Ga on Al's site near the interface of amorphous Al2O3 on amorphous In3GaZn2O8, 1.2 Å into the amorphous Al2O3 from interface 2, at a site bonded to 4 O by HSE06 (remark: one site in one model; shallow levels aren't counted) -> stable charge across the gap of amorphous In3GaZn2O8 0.00 e
regular O atom (as a self-trapping site) near the interface of amorphous HfO2 on amorphous In3GaZn2O8, interface 1, depth 1.3 Å into a-In3GaZn2O8, CN(Hf) = 1, CN(In) = 2 by r2SCAN (remark: one site in one model; shallow levels aren't counted) -> stable charge across the gap of amorphous In3GaZn2O8 0.00 e